Q: What does r2SCAN+rVV10 give for manganese bismuth telluride [R-3m, no. 166]?
A: The mean linear thermal expansion (100 K) is 13.0 ppm/K, the mean linear thermal expansion (200 K) is 14.5 ppm/K, the mean linear thermal expansion (300 K) is 14.8 ppm/K, the mean linear thermal expansion (400 K) is 14.9 ppm/K, the mean linear thermal expansion (500 K) is 15.0 ppm/K and the mean linear thermal expansion (700 K) is 15.0 ppm/K.

Task: estimate the r2SCAN meta-GGA result for TlBa2(OH)7 [C2/c, no. 15].
Answer: calculated band gap 3.1 eV